Q: What does r2SCAN give for an O atom (neighbours Ga at 2.04 Å (which has 5 O), Zn at 2.10 Å (5 O), In at 2.25 Å (5 O), In at 2.29 Å (5 O); 3.76 Å from the defect) at an O vacancy holding one H (charge -1; as H on metal; the missing O was bonded to 2 In and 2 Zn; nearest metals Zn at 1.9 Å, In at 2.0 Å, In at 2.5 Å, Zn at 2.8 Å and In at 3.5 Å) in amorphous InGaZnO4 (cooled at 270 K/ps) (remark: such values missed their lab check; a learned potential made the glass; metals trap two of the electrons, and in HSE06 such forms are almost never as stable as charge +1; includes a lasting rearrangement of the glass)?
A: The ¹⁷O quadrupolar coupling constant C_Q is -2.42 MHz and the EFG tensor asymmetry is 0.26.